DFT results

formula, symmetry, case, method, remark, result
amorphous InGaZnO4 (cooled at 3 K/ps), -, "O atom (bonded to 1 In, 2 Ga and 1 Zn; 2.99 Å from the defect) at an O vacancy holding one H (charge +1; as H on metal; the missing O was bonded to 3 Ga; nearest metals Ga at 1.6 Å, Ga at 2.1 Å, Ga at 2.7 Å, Ga at 2.8 Å and In at 3.3 Å)", DFT (r2SCAN), such values missed their lab check; a learned potential made the glass; includes a lasting rearrangement of the glass, ¹⁷O QCC (C_Q) -2.42 MHz; ηQ 0.82
a parallel bilayer of WS2 sliding from AbA BcB to AbA CaC stacking, -, "at -1% biaxial strain, sites lettered from the bottom, anions in capitals", rev-vdW-DF2, the same calculation in r2SCAN+rVV10 missed its lab check; sensitive to the choice of valence shells, shear domain wall width (Frenkel-Kontorova model) 4.37 nm
β-gallium sesquioxide, -, "W_{Ga}, octahedral Ga site, +3 charge state, free-carrier scattering neglected, defect concentration 1×10²⁰ cm⁻³", PBEsol (partly with r²SCAN force constants) + T-matrix and Boltzmann transport, the same calculation in r2SCAN missed its lab check on dopants that give free carriers; the defect's scattering is probably a little low; the change in the bonds probably reaches beyond the atoms calculated; the longest shear waves are probably too slow, mean defect-induced phonon scattering rate at 1 THz 17 ns⁻¹
clean TiN(100) surface, -, "ordered monolayer of the thiol C12H10S (R-SH → RS* + ½ H2, R = biphenyl-4-yl), coverage 3.74 molecules nm⁻², 1 per surface cell", optB88-vdW on rev-vdW-DF2 geometries, not checked against measurements, energy of reaction per attached molecule starting from the unfunctionalised substrate and the gas (negative if downhill) -2.23 eV
LaNiP, P6₃/mmc, at the r2SCAN equilibrium geometry, r²SCAN with spin–orbit coupling + Boltzmann transport with a constant mean free path, the same calculation in r2SCAN missed its lab check; so anisotropic that a polycrystal's value can lie far from the mean, apparent carrier concentration from the magnitude of the mean Hall coefficient at 295 K 5.81 ×10²² cm⁻³; ratio of Hall mobility to mean free path (in nm) at 295 K 0.394 cm²/Vs
gas-phase reaction SnMe3(SiH3) → SnMe3 + SiH3, -, -, a collision-limit estimate on CCSD(T)//PBE0-D3(BJ), not checked against measurements, "upper-bound log10 k(p→∞) at 200 °C, with k in s⁻¹ -12.7; upper-bound log10 k(p→∞) at 300 °C, with k in s⁻¹ -7.3; upper-bound log10 k(p→∞) at 400 °C, with k in s⁻¹ -3.5"
amorphous SiO₂ with 4.1 OH/nm², -, "reaction APTES → SiC9H23NO3(H)* (in which the surface's O-H bond parts, with what it took from the surface in brackets; APTES = (3-aminopropyl)triethoxysilane), A = 1.45 nm², P = 10 Pa", transition-state theory on optB88-vdW//r²SCAN+rVV10, "r2SCAN+rVV10 missed its lab check on sticking probabilities; no saddle was found; one patch of a glass that a learned potential made; the product can fall back, so it assumes a further step that takes 1 s; the slab has a lower form", "log10 of the site-normalised net rate (s⁻¹) at 150 °C, parallel reactions not considered 4.2; log10 of the site-normalised net rate (s⁻¹) at 250 °C, parallel reactions not considered 3.1; log10 of the site-normalised net rate (s⁻¹) at 350 °C, parallel reactions not considered -0.2; log10 of the site-normalised net rate (s⁻¹) at 450 °C, parallel reactions not considered -2.6"
"wurtzite AlN alloyed with Ca and Sn at 8.33% and 8.33% of the cation sites, respectively", -, "fully relaxed, single Al₄₀Ca₄Sn₄N₄₈ SQS, single domain", hybrid DFT (HSE06), not checked against measurements, C11 340 GPa; C12 130 GPa; C13 111 GPa; C33 314 GPa; C44 100 GPa
isolated neutral K–Co diatomic system, -, "lowest electronic state found, relative to the separated-atom limit", scalar-relativistic r²SCAN, not checked against measurements, potential energy of interaction with the atoms 0.5 Å apart 981.1 eV; potential energy of interaction with the atoms 0.6 Å apart 529.8 eV; potential energy of interaction with the atoms 0.7 Å apart 287.0 eV
LaPdTl, P6̄2m, at the r2SCAN equilibrium geometry, DFT (r2SCAN), -, "resistivity–mean free path product for transport along a, constant-λ approximation 25.6 ×10⁻¹⁶ Ω m²; resistivity–mean free path product for transport along c, constant-λ approximation 12.4 ×10⁻¹⁶ Ω m²; resistivity × mean free path (constant MFP, based on direction-averaged conductivity) 18.9 ×10⁻¹⁶ Ω m²"
a 4-atom Ti cluster on monolayer WSe2, -, unreacted with the surface, DFT (PBEsol), the same calculation in r2SCAN+rVV10 missed its lab check, energy of the heaped or upright form less the flat-lying form -0.47 eV
Ir(111) with 1.0 Br per nm² on its terrace, -, "etch step *IrBr + *Br → IrBr2(g) (the Ir is an adatom, and takes Br from the terrace), 1.02 nm² cell", rev-vdW-DF2//r²SCAN+rVV10, not checked against measurements; the open-shell product is less sure, E_rxn to the isolated products 4.91 eV; energy change on desorption of the gaseous product 4.74 eV
an adatom of F on free-standing monolayer GeS (puckered), -, -, r²SCAN+rVV10 with spin–orbit coupling, one charge is never the lowest in HSE06 (negative U); such values missed their lab check, ε(0/+1) − Ev 0.91 eV; Ec − ε(0/+1) 1.05 eV; defect level ε(+1/0) with respect to the vacuum level -4.43 eV; ε(−1/0) − Ev 0.70 eV; Ec − ε(−1/0) 1.26 eV; defect level ε(0/-1) with respect to the vacuum level -4.64 eV
hexagonal BaTiS3, P63/mmc, r2SCAN structure, DFT (r2SCAN), "its Fermi surface is small, so slight doping could change this greatly; it has a gap, or nearly one, in some functional, so may be no metal", "resistivity–mean free path product for transport along a, constant-λ approximation 431 ×10⁻¹⁶ Ω m²; resistivity–mean free path product for transport along c, constant-λ approximation 399 ×10⁻¹⁶ Ω m²; resistivity × mean free path (constant MFP, based on direction-averaged conductivity) 419 ×10⁻¹⁶ Ω m²"
wurtzite AlN with Mg on 16.7% of the cation sites and Zr on 16.7% of the cation sites, -, "(0001) film at -3% biaxial strain, one quasi-random Al32Mg8Zr8N48 cell", DFT (PBEsol), the same calculation in r2SCAN+rVV10 missed its lab check, "optical dielectric constant normal to the c-axis 5.41; electronic contribution-only relative permittivity ε∞,33, 3 ∥ c 5.66"
aqueous reaction of HF with Si(NH₂)₂(OH)–N(SiH₃)₂ (a molecular model of silicon nitride) to cleave the Si–N linkage, -, "with 3 extra explicit water molecules and 1 M etchant, via an associative route", ωB97M-V/SMD//B3LYP-D4, this method missed its lab check, reactant complex (RC) electronic energy relative to infinitely separated reactants -63.1 kJ mol⁻¹; TS1 electronic energy relative to the free reactants (Si-F bond forms) -46.6 kJ mol⁻¹; electronic energy of INT1 (adduct) relative to the isolated reactants -103.1 kJ mol⁻¹; electronic energy of TS2 (H transfer) relative to the separated reactants -54.8 kJ mol⁻¹; electronic energy ΔE of intermediate 2 (adduct) referenced to the free reactants -64.0 kJ mol⁻¹; electronic energy of the third transition state relative to the separated reactants (Si-O forms and H transfer) -59.8 kJ/mol
gaseous As(SiH3)2⁻, -, "singlet, anion of: bis(silyl)arsenic", ωB97X-D3(BJ), -, As partial atomic charge (Hirshfeld) -0.49 e; Hirshfeld charge on each silyl ligand -0.26 e
Pbcn-phase HfO₂ supercell with substitutional doping of 3.12 Nb per 100 cations and 1.56 N per 100 anions, -, "zero pressure, one Hf₃₁NbO₆₃N SQS", r²SCAN+rVV10, not checked against measurements, shortest edge length of the pseudo-cubic unit cell 4.898 Å; intermediate pseudocubic lattice parameter 5.199 Å; longest pseudocubic lattice parameter 5.715 Å
elementary step RuH(PF₂)₂(PF₃)₂* + * → Ru(PF₂)₂(PF₃)₂* + H* on Ru(0001), -, -, harmonic transition-state theory on RPBE//rev-vdW-DF2, a bond is so stretched that an adsorbate may be little more than its pieces, lg(k_fwd/s⁻¹) at 200 °C 12.6; lg(k_fwd/s⁻¹) at 300 °C 12.7; lg(k_fwd/s⁻¹) at 400 °C 12.7
Mo_Si at the (112)[11̄0] STGB in C11b MoSi₂, -, GB solute coverage = 1.22 atoms nm⁻², r²SCAN + Landauer transport, "this method missed its lab check on pure metals' clean boundaries; may not be converged; sensitive to the cell, as the crystal has few channels", solute contribution to the specific grain boundary resistance -4.6 fΩ m²; specific resistance (resistance × area) 10.3 fΩ m²; average electron reflection coefficient 57.1 %; conductance per area from the Landauer formula 0.05563 ×10¹⁵ S/m²
the reaction SiOC(CH3)(CHC(CH3)(O))* → acac* + Si* on Si-terminated PtSi(011) (axes b < a < c), -, acac: acetylacetonate, r²SCAN+rVV10//rev-vdW-DF2, not checked against measurements, reaction energy for separately adsorbed reactants and products 0.29 eV
tetragonal (P42/nmc) ZrO₂:Sm with Sm at a cation-site fraction of 6.25% and compensating V_O at an O-site fraction of 1.56%, -, "zero pressure, one Zr₃₀Sm₂O₆₃ SQS", r²SCAN+rVV10, not checked against measurements, shortest edge length of the pseudo-cubic unit cell 5.105 Å; intermediate pseudocubic lattice parameter 5.115 Å; longest pseudocubic lattice parameter 5.191 Å
"gaseous TiC14H32N2O4, the monomer of Ti2(C6H12O2)2(dmae)4 (C6H12O2 has SMILES CC(C)([O-])C(C)(C)[O-])", -, "from the crystal with space group P-1, 1 formula unit per primitive cell", rev-vdW-DF2, -, dipole moment 2.29 D
bare Ru(0001) versus amorphous SiO2 with 4.1 OH per nm², -, "initial uptake of tricarbonyl(trimethylenemethane)ruthenium after the inhibitor acetic acid (100 Pa; a layer with a one-molecule gap in each cell wherever it stays), precursor at 10 Pa", transition-state theory on optB88-vdW//r²SCAN+rVV10 (no better than guessing on published processes), "r2SCAN+rVV10 missed its lab check on sticking probabilities; first steps on ideal surfaces, not a film's selectivity; one patch of a glass that a learned potential made; the reference surface relaxed to a lower form; the slab has a lower form; this approach missed its lab check on selectivity; uptake on Ru(0001) is rough", log10 of the ratio of the uptake rate on Ru(0001) to that on SiO₂ at 150 °C -13.7
CaPd₂P₂, I4/mmm, at the r2SCAN equilibrium geometry, PBEsol + Boltzmann transport with a constant relaxation time, the same calculation in r2SCAN missed its lab check on Hall coefficients for a constant mean free path; the mean Hall coefficient's sign depends on the scattering that is assumed, "ordinary Hall coefficient R0 at 295 K in a weak field parallel to a (negative for electron-like carriers) -0.809 ×10⁻¹⁰ m³/C; low-field ordinary RH (295 K, H ∥ c) 0.563 ×10⁻¹⁰ m³/C; direction-averaged ordinary low-field Hall coefficient RH at 295 K (negative for electrons) -0.352 ×10⁻¹⁰ m³/C"
Y_Zr–V_O complex at the 180° (010) domain wall in orthorhombic Pca2_1 ZrO₂, -, "opposite sign of tetragonal distortion in the two domains, no polar-layer offset, local Pbca structure, defect of charge +1 at fractional coordinates (0, 0, 0) and (-0.25, -0.25, 0.25) of the paraelectric parent, 3-coordinated oxygen site, wall area 54 Å² per defect", r²SCAN+rVV10, the defect changes its form as the wall passes, shortest bond distance around Y in the more stable domain 2.18 Å; net Bader charge of Y in the lower-energy domain 2.22 e
Al(CH3CH(CH2)CH3)F2 adsorbed on Al-terminated Al3Ta(110), -, -, rev-vdW-DF2, this method missed its lab check, "E_ads (negative if bound) -2.26 eV; E_form using solid Al and CH₄, HF and H₂ gases as references -2.38 eV"
"CH₃NCCH₂* → CH₃NC* + CH₂* over the Si-terminated (011) facet of RhSi (MnP-type structure, b < a < c)", -, -, rev-vdW-DF2, not checked against measurements, reaction energy for separately adsorbed reactants and products 0.86 eV
zinc-blende Ge₀.₅Si₀.₅, -, Na_{Si}, DFT (r2SCAN), -, Bader charge of the Na atom in charge state 0 0.79 e; Bader charge of the Na atom in charge state -2 0.79 e
"o-Hf₀.₅Zr₀.₅O₂ (Pca2₁, polar) with 1.56% of O sites vacant and uncompensated", -, "-2% biaxial strain relative to the polar phase's (001) plane, lowest-energy orientation for this phase, one Hf₁₆Zr₁₆O₆₃ SQS cell", HSE06 on r²SCAN+rVV10 geometries, not checked against measurements, calculated band gap (counting any defect levels) 2.39 eV
"bare silicon (001) wafer surface, 2×1 reconstructed", -, "reaction SiCl2(g) → SiCl2* (addition to dangling bonds; the Si atom bridges the two sites) at neighbouring atoms of two dimers in one row (bare Si and bare Si), slab model with a 2.36 nm² lateral cell", r²SCAN+rVV10, "this method missed its lab check on barriers; a state with two lone dangling bonds may have a lower, spin-polarized form; no saddle was found", activation energy from the start of the reaction path 0.00 eV
rutile TiO2, P42/mnm, "vacancy of Ti, charge -3, spin 1/2, about C1 symmetry, nucleus: O with 3 Ti at 1.93 to 2.01 Å, 2.66 Å from the atom with the most spin", hybrid DFT (HSE06), "this charge is never the stable one; the sign means little, as η is near 1", ¹⁷O quadrupolar coupling constant CQ 1.62 MHz; quadrupolar asymmetry parameter ηQ 0.93